Calculated properties

At the r2SCAN+D3(BJ) level, a 2D sheet of PdF4 (Cmce) (1 layer) shows a cleaving energy of 0.29 J/m2.
According to MACE-MPA-0 (machine-learned potential), a neutral Pb(i) center in Pb5SnS5Te (Cm) (36-atom cell, from the pure elements) (remark: doubtful: it includes the strain energy of another functional's geometry) has a formation energy of 1.19 eV.
At the DFT (r2SCAN) level, a S(Se) center in CdAl4P4Se (R3m) (1 in 4) shows a unit cell dimension a of 3.918 Å, a cell length c of 48.96 Å, an average nearest-neighbor distance at the 4-coordinate dopant site of 2.484 Å and a change in average atomic volume of -0.632 %.
According to HSE12, a neutral V(S) center (site 5 of 7) in Cd8S7Se (P3m1) (48-atom cell) has a computed widest band gap in the vicinity of the Fermi level of 2.235 eV and a computed electronic gap between occupied and empty levels of 2.235 eV.
According to PET-OMat-S (machine-learned potential), Hf5TaFe4 (P4/mmm) has a G_Hill of 71.31 GPa, a Young's modulus (Voigt–Reuss–Hill average) of 186.5 GPa, an elastic constant C11 of 290.6 GPa, an elastic constant C12 of 90.26 GPa, an elastic constant C13 of 109.8 GPa and an elastic constant C33 of 254.6 GPa.
At the hybrid DFT (HSE06) level, a neutral S(i) center in CsVS2O8 (P-3) (36-atom cell) (remark: doubtful) shows a computed widest band gap in the vicinity of the Fermi level of 2.794 eV.
At the BEEF-vdW level, Li3VOF5 (P1) shows a computed widest band gap in the vicinity of the Fermi level of 2.973 eV and a computed electronic gap between occupied and empty levels of 1.384 eV.
At the hybrid DFT (HSE06) level, a neutral Ti(In) center (site 1 of 2) in CaIn2TiO6 (R3) (40-atom cell) shows a computed widest band gap in the vicinity of the Fermi level of 4.247 eV, a computed electronic gap between occupied and empty levels of 0.126 eV, a total spin moment per cell of 1 μ_B and a largest atomic spin magnetic moment of 0.391 μ_B.
According to MS-PBEl, a neutral Cu(Ni) center in Ba2NiCu (R3m) (28-atom cell, from the pure elements) (remark: doubtful: it includes the strain energy of another functional's geometry) has a formation energy of -0.18 eV.
At the DFT (PBEsol) level, Ti substituting for Co in hcp Co (P63/mmc) (2.78% Ti) (remark: doubtful) shows an electronic density of states near the Fermi level (within about 0.4 eV) of 1.003 states/eV per atom, a spin polarisation of the electronic states near the Fermi level of -44.31 %, a total spin moment per cell of 52.9 μ_B and a largest atomic spin magnetic moment of 1.668 μ_B.
According to SOGGA, the (100) surface of LaCo2P2 (P4/nmm) (6.0 Å film) (remark: doubtful) has a work function of 3.67 eV.
According to r2SCAN+SOC, a Cl(C) center in V2GaC MAX phase (1 in 8) has an electronic density of states near the Fermi level (within about 0.4 eV) of 0.596 states/eV per atom.